Simulation summary

copper aluminum tin selenide (CuAlSnSe4) (I-4) / r2SCAN+rVV10 and r2SCAN / Fröhlich polaron constant α of conduction electrons 0.246 / E_b (electron polaron) 7.3 meV / electron polaron effective mass 0.18 m₀ / Fröhlich polaron coupling constant for holes 0.487 / E_b (hole polaron) 15 meV / average longitudinal optical (LO) phonon energy 30 meV